Calculated properties

With PET-MAD-S 1.6 (machine-learned potential), we obtain for trigonal InN₂Tl (P3m1) a single-crystal elastic constant C44 of 37.21 GPa.

With MACE-MPA-0 (machine-learned potential), we obtain for Ti2RhAl (P4/mmm) (remark: doubtful: it relaxed to a cell whose proportions differ from the given one's by over 8%) a single-crystal elastic constant C44 of 72.28 GPa and a polycrystalline Poisson's ratio ν (Hill average) of 0.391.

Calculations on rock-salt HfN (Fm-3m) with r²SCAN yield a single-crystal elastic constant C44 of 127.7 GPa, a polycrystalline Poisson's ratio ν (Hill average) of 0.254, an aggregate compressional wave velocity VP of 6.057 km/s, a polycrystalline shear wave velocity of 3.479 km/s and a Debye temperature from elastic wave velocities of 508.4 K. Experiment gives it a C44 of 150 GPa (rock salt), a Poisson's ratio of 0.25 (cubic) and a Debye temperature of 421 K (B1, calorimetric, computed per mole of metal atoms, not per mole of all atoms, low-temperature specific heat).

Calculations on rhombohedral Na₂NbO₆Ta (R3) with MACE-MPA-0+D3(BJ) (machine-learned potential) yield a single-crystal elastic constant C44 of 30.11 GPa, a polycrystalline Poisson's ratio ν (Hill average) of 0.279, an aggregate compressional wave velocity VP of 5.115 km/s, a polycrystalline shear wave velocity of 2.833 km/s and a Debye temperature from elastic wave velocities of 399.9 K.

Calculations on tetragonal AgBaCoIn₂ (I4mm) with SevenNet-0 (machine-learned potential) yield a single-crystal elastic constant C44 of 16.50 GPa, a polycrystalline Poisson's ratio ν (Hill average) of 0.365, an aggregate compressional wave velocity VP of 3.036 km/s, a polycrystalline shear wave velocity of 1.401 km/s and a Debye temperature from elastic wave velocities of 159.6 K.

With PET-OMat-S (machine-learned potential), we obtain for hexagonal Co₃Pd (P6̄m2) a single-crystal elastic constant C44 of 69.31 GPa, a polycrystalline Poisson's ratio ν (Hill average) of 0.301, an aggregate compressional wave velocity VP of 5.455 km/s, a polycrystalline shear wave velocity of 2.909 km/s and a Debye temperature from elastic wave velocities of 420.9 K.

With MACE-MPA-0 (machine-learned potential), we obtain for tetragonal C₂SnTa (P4̄m2) a single-crystal elastic constant C44 of 38.80 GPa, a polycrystalline Poisson's ratio ν (Hill average) of 0.359, an aggregate compressional wave velocity VP of 4.338 km/s, a polycrystalline shear wave velocity of 2.034 km/s and a Debye temperature from elastic wave velocities of 272.6 K.

With r²SCAN+rVV10, we obtain for rhombohedral Bi₅Sb₃ (R3m) a single-crystal elastic constant C44 of 20.37 GPa, a polycrystalline Poisson's ratio ν (Hill average) of 0.272, an aggregate compressional wave velocity VP of 2.731 km/s, a polycrystalline shear wave velocity of 1.528 km/s and a Debye temperature from elastic wave velocities of 156.5 K.

Calculations on tetragonal Co₉MoTaTi (P4mm) with SevenNet-0 (machine-learned potential) yield a single-crystal elastic constant C44 of 83.74 GPa, a polycrystalline Poisson's ratio ν (Hill average) of 0.370, an aggregate compressional wave velocity VP of 5.334 km/s, a polycrystalline shear wave velocity of 2.421 km/s and a Debye temperature from elastic wave velocities of 356.9 K.

With MACE-MPA-0 (machine-learned potential), we obtain for HfGeN2 (P4/mmm) a single-crystal elastic constant C44 of 16.16 GPa, a polycrystalline Poisson's ratio ν (Hill average) of 0.357, an aggregate compressional wave velocity VP of 4.881 km/s, a polycrystalline shear wave velocity of 2.301 km/s and a Debye temperature from elastic wave velocities of 337.8 K.

With MACE-MPA-0+D3(BJ) (machine-learned potential), we obtain for Cu2GaAlO4 (P-3m1) a single-crystal elastic constant C44 of 33.06 GPa, a polycrystalline Poisson's ratio ν (Hill average) of 0.324, an aggregate compressional wave velocity VP of 6.663 km/s, a polycrystalline shear wave velocity of 3.403 km/s and a Debye temperature from elastic wave velocities of 516.9 K.

With MACE-MPA-0+D3(BJ) (machine-learned potential), we obtain for tetragonal Ce₃O₈Zr (P4/mmm) a single-crystal elastic constant C44 of 44.93 GPa, a polycrystalline Poisson's ratio ν (Hill average) of 0.342, an aggregate compressional wave velocity VP of 6.520 km/s, a polycrystalline shear wave velocity of 3.197 km/s and a Debye temperature from elastic wave velocities of 457.2 K.